First-principles data

r2SCAN+rVV10 predicts that Na16Hg3Te8 (sodium mercury telluride) in P4/mmm has an atomic volume of 29 A^3/atom.
r2SCANh gives Chevrel-phase MgMo3Se4 in P-1 an atomic volume of 21 A^3/atom.
r2SCAN gives monoclinic Pt3Si an atomic volume of 15 A^3/atom.
r2SCAN predicts that Hf8Ge3Si5O32 in P-4 has an atomic volume of 10 A^3/atom.
r2SCAN gives Mg2HfTi2CN4 in R3m an atomic volume of 10 A^3/atom.
r2SCAN+rVV10 gives Ba2Ac3O2N2H in I4/mmm an atomic volume of 21 A^3/atom.
r2SCAN predicts that InGaW6Te6 (indium gallium tungsten telluride) in P-6 has an atomic volume of 26 A^3/atom.
r2SCAN+rVV10 gives Y6ZrN6F2 in R-3m an atomic volume of 14 A^3/atom.